The point defect C_i in zinc-blende GaAs (q = +1, S = 1/2, approximately C_2v symmetry) was studied in r2SCAN on HSE06 geometries, where its net spin on all the As atoms equals 0.14 electrons, its net spin on all the C atoms equals 0.69 electrons and its net spin on all the Ga atoms equals 0.17 electrons.
As_Si-B_Si in alpha-quartz SiO2 [P3221, no. 154] (defect charge -1, electron spin 1/2, point symmetry ~C1) was studied in DD-PBE0 on HSE06 geometries (remark: this charge is never the stable one), where its net spin on all the As atoms equals 0.38 electrons, its net spin on all the B atoms equals 0.00 electrons, its net spin on all the O atoms equals 0.61 electrons and its net spin on all the Si atoms equals 0.01 electrons.
As_N-v_N in hexagonal GaN (Q = 0, S = 1/2, point group ~Cs) was studied in HSE06, where its net spin on all the As atoms equals 0.00 electrons, its net spin on all the Ga atoms equals 0.64 electrons and its net spin on all the N atoms equals 0.36 electrons.
Within PBEsol on HSE06 geometries, the point defect As_N in beta-Si3N4 (net charge -3, electron spin 1/2, host N site with 3 bonds to Si averaging 1.74 Å, symmetry close to C1) (remark: this charge is never the stable one) is found to have a net spin on all the As atoms of 0.22 electrons, a net spin on all the N atoms of 0.28 electrons and a net spin on all the Si atoms of 0.50 electrons.